Computed values

V_As–N complex near the interface of Al2O3 with As-terminated In0.5Ga0.5As(001), 1.1 Å deep in In0.5Ga0.5As, interface 1, top As-terminated In0.5Ga0.5As(001)/Al2O3 interface
functional: DFT-HSE06
remark: one site in one model; not checked against measurements
nitrogen binding energy (positive when bound, relative to the free atom) for a charge-conserving reaction at q = 0: 5.67 eV
N binding energy Eb (free-atom reference, EF at the In0.5Ga0.5As VBM, positive = bound): 4.40 eV
E_bind(N) (isolated-atom reference, exothermic positive, EF at midgap of In0.5Ga0.5As): 4.99 eV
N binding energy Eb (free-atom reference, positive if bound, EF at the In0.5Ga0.5As CBM): 5.25 eV

defect complex of an oxygen vacancy and an added nitrogen atom near the a-HfO2/a-In2O3 heterointerface, at a depth of 5.4 Å in amorphous HfO2 from interface 1
functional: DFT-r2SCAN
remark: one site in one model; a nearby site is lower; a lower state of another sort isn't counted; a lower structure may be missing; the passivant doesn't stay bonded at the defect; includes a wider rearrangement of the stack; an unsure charge correction; not checked against measurements
energy released on binding a free N atom, with the Fermi level at the valence-band maximum of amorphous In2O3: 5.03 eV

defect complex of an oxygen vacancy and an added nitrogen atom near the a-HfO2/a-InGa3Zn2O8 heterointerface, at a depth of 1.0 Å in amorphous HfO2 from interface 1
functional: HISS
remark: one site in one model; includes a wider rearrangement of the stack; a lower structure may be missing; the defect moves or rebonds away from this site; not checked against measurements
nitrogen binding energy (positive when bound, relative to the free atom) for a charge-conserving reaction at q = +2: 1.25 eV
energy released on binding a free N atom, with the Fermi level at the valence-band maximum of amorphous InGa3Zn2O8: 10.51 eV
detachment energy of nitrogen as a free atom when the Fermi level lies at midgap of amorphous InGa3Zn2O8: 4.79 eV

defect complex of an oxygen vacancy and an added nitrogen atom near the a-Al2O3/a-InGa3Zn2O8 heterointerface, at a depth of 0.3 Å in amorphous InGa3Zn2O8 from interface 1
functional: HISS
remark: one site in one model; includes a wider rearrangement of the stack; a lower structure may be missing; the passivant doesn't stay bonded at the defect; a nearby site is lower; a lower state of another sort isn't counted; an unsure charge correction; its depth differs with its charge; not checked against measurements
energy released on binding a free N atom, with the Fermi level at the valence-band maximum of amorphous InGa3Zn2O8: 7.02 eV